Within PBEsol on r2SCAN geometries, an Y_Ta center in TaN (tantalum nitride) (P-6m2, No. 187) (element-rich limits at μi = μi(pure element) or where a vacancy formation energy reaches zero, other compounds neglected) (remark: not checked against measurements) is found to have a solution energy (Ta-rich, Y from bulk Y) of 1.55 eV and a solution energy (N-rich, Y from bulk Y) of -1.11 eV.

aqueous H2O2 with HF oxidizing the Ge-Ge bond of the germanium model cluster GeH(GeH3)2-GeH3 (3 more explicit waters, c(etchant) = 1 mol/L, etchant preassembled, oxidation in one step) was studied in PBE0-D3(BJ)/SMD//B3LYP-D4 (remark: this method missed its lab check; B3LYP-D4 and ωB97M-V disagree, so the saddle may be misplaced; ωB97M-V's barriers for Ge and SiGe are far above those from measured etch rates), where its Gibbs energy barrier at 25 °C (largest rise from the reactants or any minimum reached first) equals 137.0 kJ/mol and its log10 of the Eyring rate per bond in s⁻¹ (25 °C, 1 mol/L of preassociated etchant) equals -11.2.

Within optB88-vdW//rev-vdW-DF2, Al(CH3)3 adsorbed on Al-terminated θ-CuAl2(001) precovered with 6.8 I per nm² (1.46 nm² cell) (remark: the same calculation in rev-vdW-DF2 missed its lab check on clean surfaces; the surface itself rearranges; it binds differently on the clean surface) is found to have a change in adsorption energy from the clean surface (positive if weaker) of 0.41 eV.

Within LAK on r2SCAN geometries, an H on metal at an O vacancy holding two H (charge +2) in amorphous In-Ga-Zn-O (In:Ga:Zn = 4:1:1) (remark: such values missed their lab check, which had only other elements; a learned potential made the glass; some sites aren't minima in HSE06; some sites include a lasting rearrangement of the glass) is found to have a size of the quadrupole coupling C_Q of ²H (mean over 7 sites) of 0.031 MHz, a size of the quadrupole coupling C_Q of ²H (lowest of 7 sites) of 0.018 MHz, a size of the quadrupole coupling C_Q of ²H (highest of 7 sites) of 0.052 MHz, a scatter (1σ) of the size of the quadrupole coupling C_Q of ²H (over 7 sites) of 0.011 MHz, a size of the quadrupole coupling C_Q of ²H (mean over the 3 sites where it's bonded to 2 In) of 0.035 MHz and a size of the quadrupole coupling C_Q of ²H (mean over the 3 sites where it's bonded to 3 In) of 0.030 MHz.

Within PBEsol on HSE06 geometries, Al on Si's site next to Mg on Si's site in 4H-SiC (P63mc) (4H polytype, charge -1, spin 1, on the hexagonal site of Si and the quasi-cubic site of Si, about Cs symmetry, nucleus: C with 3 Si at 1.86 to 1.87 Å and 1 Mg at 2.15 Å, 3.55 Å from the atom with the most spin) is found to have an isotropic ¹³C hyperfine coupling a of 13.0 MHz, an axial ¹³C hyperfine coupling b (A∥ = a + 2b) of 17.2 MHz and a net spin on the atom (in its Voronoi cell) of 0.372 electrons.

Within r2SCAN+rVV10, the reaction OH* + EtSH → SEt* + H2O (surface group's replacement) on amorphous InGaZnO4 with a surface OH density of 6.9 nm⁻² (1.16 nm² supercell) (remark: one patch of a glass that a learned potential made) is found to have a highest occupied level of the slab (before the step, relative to vacuum) of -5.86 eV, a lowest unoccupied level of the slab (before the step, relative to vacuum) of -3.99 eV and a change in the cell's outward dipole (at the transition state, from the surface before the step) of 0.37 e Å.

Within ωB97X-D3(BJ), the gas-phase reaction Al(CH3CH(CH3)O)(CH3)2 + Cl → Al(CH3CH(CH2)O)(CH3)2 + HCl, an abstraction is found to have a reaction entropy at 298 K and 1 bar of 22.0 J/(mol K) and a zero-point contribution to the reaction enthalpy of -21.1 kJ/mol.

Within r2SCAN+rVV10, a top Cd atom (originally bonded to 7 F) carrying 1 H (the surface has 1 F fewer) on CdF2 (111) (1.50 nm² surface cell) (remark: a state may be metastable) is found to have a Bader charge of the Cd atom of 1.39 e, an outward displacement of the Cd atom of 0.05 Å, a length of the Cd atom's shortest bond to the surface of 2.35 Å and a number of the Cd atom's remaining bonds to the surface of 6.

the reaction RuCp2* → Ru(cyclo[CCHCHCHCH])(Cp)* + H* on Ru(10-15) precovered with 11.8 H per nm² (surface cell area 1.69 nm²) was studied in RPBE//rev-vdW-DF2 (remark: it binds differently on the clean surface), where its energy of the transition state less that on the clean surface, both relative to the gas equals 1.88 eV.

Within RPBE-D3(0) on r2SCAN+rVV10 geometries, a single Br atom interacting with a perfect free-standing graphene monolayer (remark: r2SCAN+rVV10 missed the one such barrier measured; bonds of the sheet break open; the atom probably desorbs more easily than it passes; partly strain, at r2SCAN+rVV10's lattice constant) is found to have a barrier to pass through the sheet from where it lands of 13.82 eV.

Within DFT (r2SCAN), a Ga atom (with a share of the trapped electrons; neighbours O at 1.87, 1.96 and 1.98 Å; nearest metal Ga at 2.68 Å; 1.61 Å from the defect) at an O vacancy (charge 0; the missing O was bonded to 3 Ga; nearest metals Ga at 1.6 Å, Ga at 1.8 Å, Ga at 2.1 Å, Ga at 3.1 Å and Ga at 3.3 Å) in amorphous Ga2O3 (remark: a learned potential made the glass) is found to have a gain of s electrons in the atom's sphere (relative to the same atom without the defect) of 0.14.

An ordered substitutional alloy with Se occupying 1/16 of the Cu sites in Cu (copper) (Fm-3m, No. 225) (Cu15Se, no net charge, symmetry Im-3m, stretched along [110], other stresses zero) was studied in RPBE, where its true tensile stress (at 1% tensile strain) equals 0.92 GPa, its true tensile stress (at 2.5% tensile strain) equals 2.04 GPa, its true tensile stress (at 5% tensile strain) equals 3.16 GPa, its true tensile stress (at 6.2% tensile strain) equals 3.49 GPa, its true tensile stress (at 7.5% tensile strain) equals 3.60 GPa and its true tensile stress (at 8.1% tensile strain) equals 3.62 GPa.

The reaction Hf(NMe2)3* → Hf(NMe2)2* + NMe2* (further dissociation; following Hf(NMe2)4 → Hf(NMe2)3* + NMe2*; the grafted Hf is bonded to one N of the surface) on bare β-Si3N4(0001) (1.50 nm² surface cell) was studied in RPBE//r2SCAN+rVV10 (remark: not checked against measurements; a lower path may exist; other bonds change too), where its activation barrier (largest rise from a minimum to a saddle) equals 2.81 eV.

Within RPBE//rev-vdW-DF2, SiCl2N(C(CH3)(NCH3))(CH3) adsorbed on Co/Si-terminated CoSi2(110) (remark: the same calculation in rev-vdW-DF2 missed its lab check) is found to have a formation energy (against CH4(g), NH3(g), SiH4(g), HCl(g) and H2(g)) of 3.63 eV.

Sc_Zr–Sc_Zr in monoclinic zirconia (P2_1/c, No. 14) (charge -1, spin 1/2, about C1 symmetry, nucleus: Zr with 7 O at 2.05 to 2.24 Å, 2.24 Å from the atom with the most spin) was studied in hybrid DFT (HSE06) (remark: this charge is never the stable one; the isotropic part is numerically unsure by about 3 MHz; the isotropic part lacks core polarization), where its isotropic ⁹¹Zr hyperfine coupling a equals 9.59 MHz.

Within LC-ωPBE-D3(BJ)/SMD//B3LYP-D4, the aqueous reaction HF + H12Si6 (SMILES [SiH2]1[SiH2][SiH2][SiH2][SiH2][SiH2]1) → SiH2F(SiH2SiH2SiH2SiH2SiH3) (non-ionized species at 1 mol·L⁻¹ in pure water, solvent not modeled explicitly) (remark: checked against only a few measurements; the continuum hydrates HF too weakly) is found to have a Gibbs energy of reaction at 25 °C of -57.6 kJ/mol.

Within rev-vdW-DF2, the reaction Ti(CH3)(Cp)* → Ti(CH3)* + (Cp)* on Si/Ti-terminated Ti5Si3(0001) (remark: the saddle has no imaginary mode on a rigid slab; the program warned about an electronic state) is found to have a Ti-C distance in the transition state (breaking bond) of 2.65 Å, a net Bader charge on the adsorbate in the transition state of -0.71 e and a zero-point correction to the forward barrier of -0.02 eV.

Within B3LYP-D4/C-PCM, the first transition state in the aqueous cleavage of the Al-N bond of AlCl2(H2O)-NH2 (a cluster model of AlN) by HCl (3 further explicit waters, etchant at 1 mol/L, its parts already together, a path on which the metal first binds the new group; at this point: Al-Cl forms) is found to have a Al-N distance (bond to the leaving group) of 1.989 Å, a magnitude of the imaginary frequency of 72 cm-1, a Al-Cl distance (forming bond) of 3.013 Å and an angle between the forming bond and the bond to the leaving group of 79 degrees.

Mn_Ga–V_N in wurtzite gallium nitride (charge 0, spin 5/2, about Cs symmetry, nucleus: Ga with 4 N at 1.92 to 1.96 Å, 3.18 Å from the atom with the most spin, mean of 2 alike) was studied in r2SCAN on HSE06 geometries (remark: the isotropic part lacks core polarization; in a test radical the isotropic part was over 25% off the all-electron value), where its isotropic ⁶⁹Ga hyperfine coupling a equals 10.1 MHz and its axial ⁶⁹Ga hyperfine coupling b (A∥ = a + 2b) equals 0.71 MHz.

Within HSE06 on r2SCAN geometries, an In atom (bonded to 6 O; 3.44 Å from the defect) at an O vacancy holding one H (charge -1; as H on metal; the missing O was bonded to 3 Ga; nearest metals Ga at 1.7 Å, Ga at 1.7 Å, Ga at 1.7 Å, Ga at 3.5 Å and Ga at 3.7 Å) in amorphous In-Ga-Zn-O (In:Ga:Zn = 1:4:1) (remark: such values missed their lab check, which had only other elements; a learned potential made the glass; metals trap two of the electrons, and in HSE06 such forms are almost never as stable as charge +1) is found to have a quadrupole coupling C_Q of ¹¹⁵In of 209 MHz.

Within CCSD(T)//ωB97X-D3(BJ), the gas-phase reaction e + AlH2(NiPr2) → AlH(NiPr2) + H⁺ + 2e (remark: not checked against measurements) is found to have a thermochemical threshold energy at 0 K of 17.25 eV.

Within DFT (r2SCAN), the O2 interstitial in amorphous In-Zn oxide with a cation ratio of In:Zn = 1:5 (at a site beside a void where it rests at charge 0 as a triplet O2 molecule, with O bonded to Zn at 2.33 Å, Zn at 2.38 Å, Zn at 2.41 Å, and O bonded to Zn at 2.23 Å, Zn at 2.45 Å, Fermi level at the conduction band minimum, against O2 gas) (remark: a learned potential made the glass; not checked against measurements, and a related check on crystals missed; without dispersion; one site in one model; in a larger cell the conduction band may take its electrons) is found to have a formation energy (charge -2) of 0.96 eV.

Within DFT (r2SCAN), H interstitial in amorphous In-W-Zn-O (In:W:Zn = 3:1:2) (155-atom model no. 5, EF = E_CBM, chemical potential from ½H2) (remark: a learned potential made the glass; not checked against measurements) is found to have a formation energy at the most stable site (charge +1) of -0.76 eV and a formation energy at the most stable site (charge -1, counting only the hydride at -1) of 0.18 eV.

An O atom (bonded to 3 In and 1 Ga; 3.55 Å from the defect) at interstitial H (charge -1; as a hydroxyl; nearest metals In at 2.6 Å, Zn at 2.6 Å, In at 2.7 Å, Ga at 2.8 Å and Ga at 3.0 Å) in amorphous In-Ga-Zn-O (In:Ga:Zn = 3:2:1) was studied in LAK on r2SCAN geometries (remark: such values missed their lab check; a learned potential made the glass; it may ionize in a larger cell; metals trap two of the electrons, and in HSE06 such forms are almost never as stable as charge +1), where its quadrupole coupling C_Q of ¹⁷O equals -1.40 MHz.